Calculated properties

Within rVV10, BiSb₃S₂Se₄ [No. 6] is found to have a G_VRH of 21.92 GPa, an isotropic Young's modulus in the Voigt–Reuss–Hill (VRH) scheme of 54.77 GPa, a highest Gamma-point phonon wavenumber of the calculated cell of 206.8 1/cm, an E_mix (ref. Bi₂SSe₂ and Sb₂SSe₂, both R3̄m) of 0.560 meV/atom and a ν_VRH of 0.249.
Within PET-OMat-S (machine-learned potential), HfV₂Ta₆C₆ [No. 71] is found to have a G_VRH of 110.5 GPa, an isotropic Young's modulus in the Voigt–Reuss–Hill (VRH) scheme of 286.2 GPa, a highest Gamma-point phonon wavenumber of the calculated cell of 761.6 1/cm, an E_mix (ref. HfTa₂C₂ and VTa₂C₂, both Immm) of 34.56 meV/atom, a ν_VRH of 0.295 and a polycrystalline longitudinal elastic wave velocity v_l of 5.510 km/s.
Within vdW-DF2, a (010)-oriented surface of NiCu₅ [No. 38] (film thickness 5.0 Å) is found to have an electronic density of states near the Fermi level (within about 0.2 eV) of 0.506 states/eV per atom.
A (001)-oriented surface of LaAu₄ [No. 139] (film thickness 9.7 Å) was studied in r²SCAN+SOC, where its electronic density of states near the Fermi level (within about 0.2 eV) equals 0.370 states/eV per atom.